Computed values

scandium-doped wurtzite GaN (50% of cation sites) with dopants filling consecutive basal planes in turn, unstrained Ga24Sc24N48 supercell / PBEsol (remark: not checked against measurements) / open-circuit LA velocity along c, v_L^D: 7.23 km s⁻¹
gas-phase reaction ZnBr → Zn + Br / PBE0-D3(BJ) / interatomic distance from zinc to the bromine atom of the leaving ligand in the reactant: 2.284 angstrom / Wiberg-Mayer bond order to the leaving group (total): 0.55 / reciprocal of the compliance constant of the bond that breaks: 157 N/m / QTAIM charge of the leaving ligand in the reactant: -0.52 e / D_e (frozen fragment geometries): 186 kJ/mol
a-In–Ga–Zn–O with cation ratio In:Ga:Zn = 2:1:3, H atom (of a hydroxyl; nearest O at 0.974 and 2.09 Å; its O has Zn at 2.16 Å (which has 6 O), In at 2.19 Å (5 O), Zn at 2.28 Å (5 O)) at interstitial H (charge -1; as a hydroxyl; nearest metals Zn at 2.5 Å, Zn at 2.5 Å, Zn at 2.6 Å, In at 2.7 Å and In at 2.7 Å) / HSE06 on r2SCAN geometries (remark: such values missed their lab check, which had only other elements; a learned potential made the glass; metals trap two of the electrons, and in HSE06 such forms are almost never as stable as charge +1; includes a lasting rearrangement of the glass) / ²H NMR quadrupolar coupling parameter C_Q: 0.272 MHz / asymmetry parameter of the nuclear quadrupole interaction: 0.04
pseudomorphic Mo/V(100) / r2SCAN+rVV10 / lattice mismatch strain with respect to the film's own bcc (100) (positive for a film in tension): -5.3 %
gas-phase reaction Nb(NEt2)5 + H2O → Nb(NEt2)4(OH) + HNEt2 / ωB97M(2)//PBE0-D3(BJ) (remark: not checked against measurements) / enthalpy of reaction at 298 K: -56.7 kJ/mol
bare TiN(100), MoOCl4 adsorbed on a full inhibitor layer of butylphosphonic acid (bound by BuPO3H2 → PC4H10O3* + ½ H2; 5.6 per nm²), 1.78 nm² cell / rev-vdW-DF2//r2SCAN+rVV10 (remark: not checked against measurements; the adsorbed precursor is ionized, so this holds only at about one per cell) / molecular adsorption energy, E(surface + molecule) − E(surface) − E(molecule): -1.19 eV
amorphous InGaZnO4 with a low mass density of 5.53 g cm⁻³, O atom (neighbours Ga at 1.84 Å (which has 4 O), Ga at 1.84 Å (4 O), Zn at 1.93 Å (4 O)), pristine, quenched model 3, 1 eV broadening, energies calibrated against the measured ZnO peak / LAK with a full core hole on r2SCAN geometries (remark: not checked against measurements; a learned potential made the glass) / O K-edge XANES peak height (absolute cross section, peak 1 of 4): 1.08 Mb / peak absorption cross section at the oxygen K edge (2nd peak out of 4): 0.76 Mb / photoabsorption cross-section σ at the 3rd of 4 O K-edge peaks: 0.52 Mb / O K-edge XAS intensity at the top of peak 4 of 4 (as a cross section): 0.43 Mb
antipolar orthorhombic (Pbca) HfO2, clamped to the polar phase's (011) plane at +2% biaxial strain, in its own lowest orientation / r2SCAN+rVV10 / average effective coordination number of Hf: 6.8 / average length of bonds to Hf: 2.151 angstrom / average effective coordination number of O: 3.5 / average length of bonds to O: 2.149 angstrom